Calculated properties

When ZrO₂:Zn (Pca2₁, 3.12% cation-site substitution, 1.56% of O sites vacant for charge balance) (clamped to the polar phase's (001) plane at +2% biaxial strain, in its own lowest orientation, one quasi-random Zr31ZnO63 cell) is calculated with DFT (r2SCAN) (remark: not checked against measurements), the energy above the polar Pca2_1 film is -13.2 meV per formula unit. We ran hybrid DFT (HSE06) on a F–N defect pair (FO–NO) in ferroelectric orthorhombic hafnium oxide (charge +1, spin 1/2, on the O site with 3 Hf at a mean 2.10 Å and the O site with 3 Hf at a mean 2.10 Å, about C1 symmetry, nucleus: N with 3 Hf at 2.10 to 2.20 Å, part of the defect and with the most spin) (remark: the electron may be partly the host's own) and found that its Np↑ − Np↓ in the atom's PAW sphere is 0.525 electrons.